PtIr2Ca2Si (#12) by r2SCAN => ρ 10.94 g/cm^3, formation energy with respect to competing phases 54 meV per atom, DOS(EF) 0.42 per eV per atom
TlCs2F5 (#12) by r2SCAN => volume per atom 21 Å3/atom
Cs2FeAuBr6 (I4/mmm) by r2SCAN+rVV10 => magnetization M 0.0 Bohr magnetons per atom
BaBeO2 (I4/mcm) by HSE06 => computed minimum direct band gap 4.85 eV
PbTl2Sb2O5 (#8), spin-unpolarized by vdW-DF-cx => computed band gap 1.3 eV
NCl5 (#160) by r2SCAN+D3 => volume per atom 26 Å3/atom
In(OH)3 (R3c) by r2SCAN+rVV10 => ρ 4.34 g/cm^3, formation energy with respect to competing phases 43 meV per atom, cohesive energy 3.97 eV per atom [experiment: In(OH)3 (dzhalindite, Im-3): density 4410 kg/m³]
AlInHgTe4 (#82) by HSE06+D3 => computed band gap 1.9 eV
HgTl2O2 (#164) by HSE06 => computed band gap 2.1 eV
LuHO (#129) by HSE06 => computed band gap 3.1 eV
Rb2CuInBr6 (R-3) by r2SCAN+rVV10 => volume per atom 30 Å3/atom
CaSbO2I (#63) by r2SCANh => magnetization M 0.0 Bohr magnetons per atom